Calculated properties

When Fe at the Si position (Fe_Si) in 3C-SiC (3C polytype, charge +1, spin 1/2, about D2d symmetry, nucleus: Si with 4 C at 1.88 to 1.89 Å, 4.36 Å from the atom with the most spin, mean of 2 alike) is calculated with DFT-HSE06 (remark: the ground state is unsure; may be spin-contaminated; the isotropic part lacks core polarization), the smallest-magnitude principal value of the ²⁹Si hyperfine tensor is -0.78 MHz, the ²⁹Si A-tensor principal component of second-largest magnitude is -0.85 MHz and the largest-magnitude principal value of the ²⁹Si hyperfine tensor is -1.60 MHz.
We ran DFT-HSE06 on Hg at the Si position (Hg_Si) in β-Si3N4 (charge -3, spin 1/2, about Cs symmetry, nucleus: Si with 4 N at 1.65 to 1.77 Å, 2.9 Å from the atom with the most spin, mean of 2 alike) (remark: this charge is never the stable one; the isotropic part lacks core polarization) and found that its smallest-magnitude principal value of the ²⁹Si hyperfine tensor is 3.66 MHz, its ²⁹Si A-tensor principal component of second-largest magnitude is 4.83 MHz and its largest-magnitude principal value of the ²⁹Si hyperfine tensor is 5.53 MHz.
When the Si-Mg pair (Si_Zr–Mg_Zr) in monoclinic ZrO2 (charge -1, spin 1/2, about C1 symmetry, nucleus: Si with 4 O at 1.60 to 1.68 Å, part of the defect, 3.28 Å from the atom with the most spin) is calculated with DFT-HSE06 (remark: this charge is never the stable one; the isotropic part lacks core polarization), the smallest-magnitude principal value of the ²⁹Si hyperfine tensor is 0.58 MHz, the ²⁹Si A-tensor principal component of second-largest magnitude is 1.87 MHz and the largest-magnitude principal value of the ²⁹Si hyperfine tensor is 1.97 MHz.
We ran DFT-HSE06 on the N-B pair (N_O–B_Si) in Si2N2O (space group Cmc21, No. 36) (charge +1, spin 1/2, about C1 symmetry, nucleus: Si with 1 O at 1.60 Å and 3 N at 1.70 to 1.81 Å, 2.68 Å from the atom with the most spin) (remark: the isotropic part lacks core polarization) and found that its smallest-magnitude principal value of the ²⁹Si hyperfine tensor is -42.3 MHz, its ²⁹Si A-tensor principal component of second-largest magnitude is -42.7 MHz and its largest-magnitude principal value of the ²⁹Si hyperfine tensor is -55.9 MHz.
When a substitutional W impurity (W_Si) in c-Si (charge -1, spin 1/2, about D2d symmetry, nucleus: Si with 3 Si at 2.35 to 2.36 Å and 1 W at 2.41 Å, 2.41 Å from the atom with the most spin, mean of 4 alike) is calculated with DFT-HSE06 (remark: the isotropic part lacks core polarization), the smallest-magnitude principal value of the ²⁹Si hyperfine tensor is 39.3 MHz, the ²⁹Si A-tensor principal component of second-largest magnitude is 39.9 MHz and the largest-magnitude principal value of the ²⁹Si hyperfine tensor is 42.1 MHz.